Formula; System; Theory; Remark; Result
C vacancy near the interface of SiO2 on 4H-SiC(11-20); 5.3 Å into the 4H-SiC from interface 2, at a site bonded to 4 Si; HSE06 hybrid DFT; "one site in one model; a metastable level; this method missed its lab check; includes rebonding"; "optical transition level for charge -1 → -2 above EV of 4H-SiC 3.59 eV; E_relax after vertical transition (-1 → -2) 0.82 eV; optical transition level for charge -2 → -1 above EV of 4H-SiC 2.14 eV; E_relax after vertical transition (-2 → -1) 0.63 eV; ΔQ (-1/-2) 4.2 amu^½ Å"
near-interface O vacancy in Al₂O₃/4H-SiC(0001); 0.5 Å into the amorphous Al2O3 from interface 2, the C face, (000-1), of 4H-SiC against Al2O3, at a site bonded to 1 Al + 1 C; HSE06 hybrid DFT; "one site in one model; a metastable level; includes a wider rearrangement of the stack; the carrier is trapped on other atoms nearby; not converged with the cell's size; this method missed its lab check; includes rebonding"; "optical transition level for charge -1 → -2 above EV of 4H-SiC 2.54 eV; E_relax after vertical transition (-1 → -2) 1.37 eV; ΔQ (-1/-2) 4.3 amu^½ Å"